r2SCAN+rVV10 gives AgCo2Hf8Mg (I4/mmm) a net magnetic moment μ of 0.15 Bohr magnetons per atom.